Computed values

crystal; symmetry; functional; remark; result; lab value
C15H7BBr4F2N2; C2/c, #15; r2SCAN+rVV10; -; "DOS effective mass m_d* of the conduction band 6.6 m_e; N_C (300 K) 4.2e+20 per cm³; ΔE to next CB 0.00 eV; hole effective mass 16 m_e; hole density-of-states effective mass 11 m_e; VB effective density of states at 300 K 9.8e+20 per cm³"; -
Se; C2/c, #15; r2SCAN+rVV10; -; "valence-band hole effective mass at an angle of 12° to the reciprocal axis c* 0.17 m_e; m_h* (∥ b) 0.46 m_e; hole effective mass at 12° from the a axis 0.66 m_e"; Se (trigonal, P3121): hole mass 1.4 m_e (density-of-states)
PtCaO3; R-3, #148; r2SCAN meta-GGA; -; "EFG V_zz (Ca) 0.138 ×10²¹ V/m²; asymmetry parameter of the electric field gradient at Ca 0.00; magnitude of the Ca quadrupole coupling constant 0.136 MHz; position of the highest-frequency peak in the calcium NQR spectrum 0.029 MHz; EFG V_zz (O) -13.2 ×10²¹ V/m²; asymmetry parameter of the electric field gradient at O 0.61"; -
BiBa3P; P21/c, #14; r2SCAN+rVV10; -; "hole effective mass along [001] 1.5 m_e; m_h* (∥ b) 1.6 m_e; m_h* normal to the bc plane 4.5 m_e"; -
PuRbCsO3; C2/c, #15; r2SCAN meta-GGA; -; ΔE_f -2.4 eV/atom; -
Al3AgCe; I4mm, #107; r2SCAN meta-GGA; -; ΔE_f -0.4 eV/atom; -
Ca4Rh9Ga5; R-3m; r2SCAN meta-GGA; -; "3d-projected local density of states at the Fermi level per eV per calcium atom 0.20; 4d-projected local density of states at the Fermi level per eV per rhodium atom 0.67; 4s-projected local density of states at the Fermi level per eV per gallium atom 0.067; 4p-projected local density of states at the Fermi level per eV per gallium atom 0.31"; -
C16H32N6NiO14; P-1, #2; r2SCAN+rVV10; -; "mean Bader charge on nitrogen atoms -0.53 e; mean Bader charge on hydrogen atoms 0.43 e; mean Bader charge on nickel atoms 1.35 e; mean Bader charge on carbon atoms 0.36 e; mean Bader charge on oxygen atoms -1.27 e"; -
Zn6HfSc2; P6/mmm, #191; r2SCAN meta-GGA; -; "electron occupation of the 3d subshell per scandium atom 2.2; occupied Sc 3d band centre relative to E_F -1.67 eV; electron occupation of the 5d subshell per hafnium atom 3.7; occupied Hf 5d band centre relative to E_F -1.98 eV; electron occupation of the 3d subshell per zinc atom 9.9; occupied Zn 3d band centre relative to E_F -7.34 eV"; -
Bi4PdRhSr2; Amm2, #38; r2SCAN+rVV10; -; g(E_F) 0.38 per eV per atom; -
CaHg(SO4)2; P-3m1; r2SCAN meta-GGA; -; volume per atom 14 Å³ per atom; -
PdY4; I-42d, #122; r2SCAN meta-GGA; -; "4d-projected local density of states at the Fermi level per eV per yttrium atom 0.92; 4d-projected local density of states at the Fermi level per eV per palladium atom 0.099"; -
PaMnPbO6; C2, #5; HSE06 hybrid DFT; -; "calculated smallest direct gap 2.86 eV; calculated band gap with SOC 2.77 eV"; -
TmCa3Sb3; Cc, #9; r2SCAN+rVV10; -; volume per atom 29 Å³ per atom; -
Zn2Pd4TiMg; P4/mmm, #123; r2SCAN meta-GGA; -; ρλ along the worst axis 20.7 ×10⁻¹⁶ Ω m²; -
PuOCl2; Immm, #71; r2SCAN+rVV10; -; "electron effective mass along [100] 1.2 m_e; electron mass parallel to the b-axis 16 m_e"; -
Pd2MnSn; Fm-3m; r2SCAN meta-GGA; -; "4d-projected local density of states at the Fermi level per eV per palladium atom 0.22; 3d-projected local density of states at the Fermi level per eV per manganese atom 0.28; 5s-projected local density of states at the Fermi level per eV per tin atom 0.068; 5p-projected local density of states at the Fermi level per eV per tin atom 0.49"; -
Ba4SbTe2I; P2/m, #10; r2SCAN+rVV10; -; ΔE_f -1.9 eV/atom; -
C8H10N4O2; P-1, #2; HSE06 hybrid DFT; -; "calculated smallest direct gap 2.55 eV; calculated band gap with SOC 2.53 eV"; -
VBiEuO5; P-1, #2; r2SCAN meta-GGA; -; "Bader volume averaged over Eu sites 17.1 Å^3; Bader volume averaged over Bi sites 20.8 Å^3; Bader volume averaged over V sites 7.8 Å^3; Bader volume averaged over O sites 15.5 Å^3"; -
Ba5Ca2Nb3O15; I4/m; r2SCAN meta-GGA; -; "NN Nb–O separation 1.90 angstrom; NN Ca–O separation 2.27 angstrom; NN Ba–O separation 2.78 angstrom"; -
InZn2Mg6; Immm, #71; r2SCAN meta-GGA; -; "nearest-neighbour Zn–Zn distance 2.46 angstrom; NN Mg–Zn separation 2.70 angstrom; NN Zn–In separation 2.97 angstrom; NN Mg–In separation 3.00 angstrom"; -
Ga2CuCa; R-3m, #166; r2SCAN meta-GGA; -; "Bader volume averaged over Ca sites 15.2 Å^3; Bader volume averaged over Cu sites 17.6 Å^3; Bader volume averaged over Ga sites 23.5 Å^3"; -
Bi3La5Br; P63/mcm, #193; r2SCAN+rVV10; -; "plasma frequency ω_p 2.06 eV; root-mean-square Fermi velocity 3.21 ×10⁵ m/s; ρ_0λ product 41.0 ×10⁻¹⁶ Ω m²; min. plasma freq. 1.60 eV; largest principal plasma frequency 2.76 eV; ρ × λ (best axis) 24.6 ×10⁻¹⁶ Ω m²"; -
ordered Cs0.5Na0.5TcO4; R-3m, #166; r2SCAN meta-GGA; -; "DOS effective mass m_d* of the conduction band 11 m_e; N_C (300 K) 8.9e+20 per cm³; ΔE to next CB 0.00 eV; hole effective mass 6.4 m_e; hole density-of-states effective mass 12 m_e; VB effective density of states at 300 K 1e+21 per cm³"; -
Y6CuSb2; P-62m; r2SCAN+rVV10; -; "magnitude of the Sb quadrupole coupling constant 36.1 MHz; position of the highest-frequency peak in the antimony NQR spectrum 10.8 MHz"; -
NaCoTiSe3; P21/m; r2SCAN meta-GGA; -; ΔE_f -1.1 eV/atom; -
ordered AuGa1.5Al0.5; P-4m2, #115; r2SCAN meta-GGA; -; "shear modulus of elasticity 24.1 GPa; tensile modulus 66.5 GPa; Poisson ratio (ν) 0.38; ρ 9.39 g/cm^3; bulk modulus 93.7 GPa; universal elastic anisotropy index 0.74"; -
MgCu6OF11; P1, #1; r2SCAN meta-GGA; -; m(O) 0.37 μB; -
YBiP2O8; I-4m2, #119; r2SCAN meta-GGA; -; "bandgap pressure coefficient α_P 28.4 meV/GPa; calculated hydrostatic deformation potential of the gap (dE_g/dlnV) -3.76 eV; calculated logarithmic volume derivative of the minimum direct bandgap -3.76 eV; bulk modulus 133 GPa"; -
La4GePS2; P2/m, #10; r2SCAN+rVV10; metallic, and in good metals electrons carry most of the heat; "B/G ratio 1.69; longitudinal wave velocity 4.94 km/s; v_t 2.84 km/s; average acoustic velocity 3.15 km/s; θ_Debye 311 K; amorphous limit of the lattice thermal conductivity 0.65 W/m-K"; -
Rb2Pu3O14Te2; P-1, #2; HSE06 hybrid DFT; -; calculated bandgap energy 2.9 eV; -